Simulation summary

When TaNb5W4Mo4 (Amm2, No. 38) is calculated with DFT-HSE06, the theoretical electronic band gap is 0.00 eV.
When the (010) face of CuGe2As3 (Cc, No. 9) (11.9 Å film) is calculated with DFT-HSE06 (remark: doubtful: so small a gap may close between the k-points), the theoretical electronic band gap is 0.07 eV.
When the (001) face of Ag4Cu5 (P-1, No. 2) (17.5 Å film) is calculated with DFT-HSE06, the theoretical electronic band gap is 0.00 eV.
We ran DFT-HSE06 on the (001) surface of PdNi2P (Cmcm) (9.7 Å film) and found that its theoretical electronic band gap is 0.00 eV.
When Cu8Si (I4/mmm, No. 139) is calculated with DFT-HSE06, the theoretical electronic band gap is 0.00 eV.
When In4N2PSb (P1, No. 1) is calculated with DFT-r2SCAN, the theoretical electronic band gap is 0.00 eV.
When a (001)-oriented film of NbRh (about 11 Å thick, with Ta for the outermost Nb) is calculated with BLYP, the theoretical electronic band gap is 0.00 eV.
We ran DFT-HSE06 on the (110) face of V9Mo2 (C2/m, No. 12) (7.9 Å film) and found that its theoretical electronic band gap is 0.00 eV.